B2GP-PLYP-D3(BJ)//ωB97X-D3(BJ) predicts that the gas-phase dissociation Ru(CO)3(tBu-dad) → Ru(CO)2(tBu-dad) + CO (tBu-dad: 1,4-di-tert-butyl-1,4-diazabutadiene) (remark: not checked against measurements; spin-contaminated; a ground state's spin is unsure) has a dissociation energy at 0 K of 1.55 eV.

harmonic transition-state theory on RPBE//rev-vdW-DF2 gives SiF4* → SiF3* + F* on Ir(211) precovered with 16.4 Si/nm² (lateral cell area: 1.09 nm²) (remark: the layer is metastable) a log10 of the reactive sticking probability at 300 °C of -13.4.